Compound  System  Theory  Remark  Result
amorphous Ga-Zn oxide (Ga:Zn = 1:2)  Zn atom (bonded to 4 O; 2.96 Å from the defect) at an O vacancy holding one H (charge -1; as H on metal; the missing O was bonded to 1 Ga and 3 Zn; nearest metals Zn at 1.3 Å, Ga at 1.7 Å, Zn at 2.0 Å, Zn at 2.1 Å and Zn at 3.2 Å)  r²SCAN  such values missed their lab check; a learned potential made the glass; it may ionize in a larger cell; metals trap two of the electrons, and in HSE06 such forms are almost never as stable as charge +1  quadrupole coupling C_Q of ⁶⁷Zn -25.5 MHz; field-gradient asymmetry η 0.51
a-In-Zn-O (cation ratio In:Zn = 1:5)  Zn atom (bonded to 4 O; 3.45 Å from the defect) at interstitial H (charge +1; as a hydroxyl; nearest metals Zn at 2.3 Å, Zn at 2.4 Å, Zn at 2.6 Å, Zn at 2.7 Å and Zn at 2.8 Å)  HSE06 on r2SCAN geometries  such values missed their lab check; a learned potential made the glass; includes a lasting rearrangement of the glass  quadrupole coupling C_Q of ⁶⁷Zn 14.1 MHz
non-crystalline In–Ga–Zn oxide with [In]:[Ga]:[Zn] = 1:3:6  Zn atom (bonded to 4 O; 2.37 Å from the defect) at interstitial H (charge +1; as a hydroxyl; nearest metals Zn at 2.4 Å, Zn at 2.4 Å, Zn at 2.5 Å, Ga at 2.6 Å and Zn at 2.6 Å)  HSE06 on r2SCAN geometries  such values missed their lab check; a learned potential made the glass  quadrupole coupling C_Q of ⁶⁷Zn 26.5 MHz
a-In-Zn-O (cation ratio In:Zn = 1:2)  Zn atom (bonded to 4 O; to 3 O without the defect; 3.69 Å from the defect) at an O vacancy holding one H (charge +1; as H on metal; the missing O was bonded to 2 In and 1 Zn; nearest metals Zn at 1.8 Å, In at 2.0 Å, In at 2.3 Å, In at 3.2 Å and Zn at 3.5 Å)  r²SCAN  such values missed their lab check; a learned potential made the glass  quadrupole coupling C_Q of ⁶⁷Zn 43.6 MHz; field-gradient asymmetry η 0.08
a-Ga-Zn-O (cation ratio Ga:Zn = 1:1)  Zn atom (bonded to 4 O; 2.69 Å from the defect) at interstitial H (charge -1; as H on metal; nearest metals Zn at 1.7 Å, Zn at 1.8 Å, Zn at 2.3 Å, Zn at 2.4 Å and Zn at 2.7 Å)  HSE06 on r2SCAN geometries  such values missed their lab check; a learned potential made the glass; usually not the lowest form at this charge; includes a lasting rearrangement of the glass  quadrupole coupling C_Q of ⁶⁷Zn 13.9 MHz
a-Ga-Zn-O (cation ratio Ga:Zn = 1:5)  Zn atom (bonded to 4 O; 2.15 Å from the defect) at an O vacancy holding two H (charge +2; as one H on metal and a hydroxyl; the missing O was bonded to 1 Ga and 3 Zn; nearest metals Ga at 1.7 Å, Zn at 2.1 Å, Zn at 2.1 Å, Zn at 2.3 Å and Zn at 3.4 Å)  HSE06 on r2SCAN geometries  such values missed their lab check; a learned potential made the glass  quadrupole coupling C_Q of ⁶⁷Zn -27.8 MHz
amorphous InGaZnO4 of low density (5.53 g/cm³)  Zn atom (bonded to 4 O; 3.84 Å from the defect) at interstitial H (charge +1; as a hydroxyl; nearest metals Zn at 2.4 Å, Ga at 2.7 Å, Zn at 2.8 Å, Ga at 2.8 Å and Zn at 2.9 Å)  HSE06 on r2SCAN geometries  such values missed their lab check; a learned potential made the glass; the sign means little, as η is near 1  quadrupole coupling C_Q of ⁶⁷Zn -37.2 MHz
a-In-Zn-O (cation ratio In:Zn = 1:3)  Zn atom (bonded to 4 O at 1.85 to 2.19 Å), defect-free, quenched sample 6  LAK on r2SCAN geometries  such values missed their lab check; a learned potential made the glass; the sign means little, as η is near 1  quadrupole coupling C_Q of ⁶⁷Zn 29.4 MHz